Computed values

Formula, Case, Method, Remark, Result
gaseous GaHCl, name: chlorohydridogallium, PBE0-D3(BJ)//ωB97X-D3(BJ), not checked against measurements, VIE 8.67 eV; AIE 7.57 eV; EA_vert 1.35 eV; adiabatic electron affinity 1.88 eV; anion VDE 2.27 eV
gaseous ScCl3(CO), name: carbonyltrichloroscandium, r2SCAN-D4//ωB97X-D3(BJ), not checked against measurements, VIE 10.61 eV; AIE 10.39 eV; EA_vert 1.36 eV; adiabatic electron affinity 2.14 eV; anion VDE 2.73 eV
gaseous CF2CFCF2, name: pentafluoroallyl radical, CCSD(T)//ωB97X-D3(BJ), not checked against measurements, VIE 8.16 eV; EA_vert 0.17 eV; anion VDE 2.41 eV
gaseous Ta(SiMe3)Cl4, name: tetrachloro(trimethylsilyl)tantalum, PBE0-D3(BJ)//ωB97X-D3(BJ), not checked against measurements, VIE 8.76 eV; AIE (cation rearranges) 7.17 eV; EA_vert 1.76 eV; adiabatic electron affinity 2.15 eV; anion VDE 2.54 eV
gaseous MnI(CO)4, name: tetracarbonyliodomanganese, PBE0-D3(BJ)//ωB97X-D3(BJ), not checked against measurements; the double hybrid and the other functionals disagree, VIE 8.56 eV
gaseous ZnMe(StBu), name: (tert-butanethiolato)(methyl)zinc, ωB97M-V//ωB97X-D3(BJ), not checked against measurements, VIE 8.45 eV; AIE 8.29 eV; adiabatic electron affinity 0.00 eV; anion VDE 0.88 eV
gaseous SnCp(OH), name: (cyclopentadienyl)(hydroxo)tin, PBE0-D3(BJ)//ωB97X-D3(BJ), not checked against measurements, VIE 8.48 eV; AIE 7.99 eV; EA_vert 0.07 eV; EA_ad (rearranged anion structure) 0.55 eV; vertical detachment energy of the rearranged anion 1.25 eV
gaseous Ge(CH2tBu)Cl3, name: trichloro(neopentyl)germane, r2SCAN-D4//ωB97X-D3(BJ), not checked against measurements, VIE 9.96 eV; adiabatic electron affinity 1.39 eV; anion VDE 3.05 eV
gaseous IrS2, name: iridium disulfide, CCSD(T)//ωB97X-D3(BJ), not checked against measurements, VIE 8.89 eV; adiabatic electron affinity 3.26 eV
gaseous RhCp(OH2), name: aqua(cyclopentadienyl)rhodium, PBE0-D3(BJ)//ωB97X-D3(BJ), not checked against measurements, "VIE 6.15 eV; AIE 5.82 eV; EA_vert 0.24 eV; EA (adiabatic, anion made up of loosely associated fragments) 0.49 eV; anion VDE (anion is a weakly bound complex of fragments) 1.01 eV"
gaseous Co(CO)2(NO)(OH2), name: aquadicarbonyl(nitrosyl)cobalt, B2GP-PLYP-D3(BJ)//ωB97X-D3(BJ), not checked against measurements, "VIE 7.73 eV; AIE 6.75 eV; EA (adiabatic, anion made up of loosely associated fragments) 1.50 eV; anion VDE (anion is a weakly bound complex of fragments) 2.29 eV"
gaseous PH2(NMe2), name: (dimethylamino)phosphine, r2SCAN-D4//ωB97X-D3(BJ), not checked against measurements, VIE 8.48 eV; AIE 7.56 eV
gaseous AlMe(OH2), name: aqua(methyl)aluminium, CCSD(T)//ωB97X-D3(BJ), not checked against measurements, VIE 6.93 eV; AIE 6.60 eV
gaseous SiF3(OCH2CF3), "name: trifluoro(2,2,2-trifluoroethoxy)silane", ωB97M-V//ωB97X-D3(BJ), not checked against measurements, VIE 12.51 eV; AIE 11.34 eV
gaseous GaBr3(PMe3), name: tribromo(trimethylphosphine)gallium, B2GP-PLYP-D3(BJ)//ωB97X-D3(BJ), not checked against measurements, VIE 9.35 eV; AIE 8.95 eV; adiabatic electron affinity 0.80 eV; anion VDE 2.31 eV
gaseous Ni(PF3)4, name: tetrakis(trifluorophosphine)nickel, r2SCAN-D4//ωB97X-D3(BJ), not checked against measurements; the double hybrid and the other functionals disagree, VIE 9.45 eV; AIE 8.72 eV
gaseous PdMe, name: methylpalladium, r2SCAN-D4//ωB97X-D3(BJ), not checked against measurements, VIE 8.15 eV; AIE 8.05 eV; EA_vert 1.17 eV; adiabatic electron affinity 1.20 eV; anion VDE 1.18 eV
gaseous MgCl(OiPr), name: chloro(isopropoxo)magnesium, ωB97M-V//ωB97X-D3(BJ), not checked against measurements, VIE 9.64 eV; AIE 9.11 eV; EA_vert 0.13 eV; adiabatic electron affinity 0.63 eV; anion VDE 1.46 eV
gaseous CuCl(PMe3), name: chloro(trimethylphosphine)copper, B2GP-PLYP-D3(BJ)//ωB97X-D3(BJ), not checked against measurements; the double hybrid and the other functionals disagree; an electronic state is unsure, VIE 9.51 eV
gaseous ZnH(OSiMe3), name: hydrido(trimethylsiloxo)zinc, ωB97M-V//ωB97X-D3(BJ), not checked against measurements, VIE 9.73 eV; AIE 8.86 eV; adiabatic electron affinity 0.01 eV; anion VDE 1.23 eV
gaseous ZnFBr, name: bromofluorozinc, CCSD(T)//ωB97X-D3(BJ), -, VIE 11.29 eV
gaseous WF5, name: tungsten pentafluoride, r2SCAN-D4//ωB97X-D3(BJ), not checked against measurements, VIE 9.14 eV; AIE 8.70 eV; EA_vert 1.27 eV; adiabatic electron affinity 2.13 eV; anion VDE 2.83 eV
gaseous Zr(vinyl)4, name: tetravinylzirconium, B2GP-PLYP-D3(BJ)//ωB97X-D3(BJ), not checked against measurements, VIE 8.78 eV; AIE (cation rearranges) 5.21 eV; adiabatic electron affinity 0.50 eV; anion VDE 0.85 eV
gaseous IrCl, name: iridium monochloride, CCSD(T)//ωB97X-D3(BJ), "not checked against measurements; not a one-electron transition, so may not be a spectrum's first strong band", VIE 9.08 eV
gaseous CHBrI2, name: bromodiiodomethane, ωB97M-V//ωB97X-D3(BJ), -, VIE 9.36 eV
gaseous VH2, name: vanadium dihydride, PBE0-D3(BJ)//ωB97X-D3(BJ), not checked against measurements, VIE 8.26 eV; AIE (cation rearranges) 6.75 eV; EA_vert 0.74 eV; adiabatic electron affinity 0.78 eV; anion VDE 1.20 eV
gaseous Ti(NH3), name: amminetitanium, ωB97M-V//ωB97X-D3(BJ), not checked against measurements, VIE 5.27 eV; AIE 5.27 eV
gaseous Al(iPr)2, name: diisopropylaluminium, CCSD(T)//ωB97X-D3(BJ), not checked against measurements, VIE 6.67 eV; EA_vert 0.84 eV; adiabatic electron affinity 1.16 eV; anion VDE 1.39 eV
gaseous BMe2(OiPr), name: isopropoxydimethylborane, B2GP-PLYP-D3(BJ)//ωB97X-D3(BJ), not checked against measurements, VIE 10.12 eV; AIE 9.32 eV
gaseous GeH3(iBu), name: isobutylgermane, ωB97M-V//ωB97X-D3(BJ), not checked against measurements, VIE 10.28 eV; AIE 9.22 eV
gaseous Pd(allyl)F, name: (allyl)fluoropalladium, r2SCAN-D4//ωB97X-D3(BJ), not checked against measurements, VIE 9.01 eV; AIE 8.74 eV; EA_vert 0.75 eV; adiabatic electron affinity 1.20 eV; anion VDE 1.54 eV
gaseous 1-C6H12, name: 1-hexene, r2SCAN-D4//ωB97X-D3(BJ), this method's mean absolute error is over its lab check's limit, VIE 9.21 eV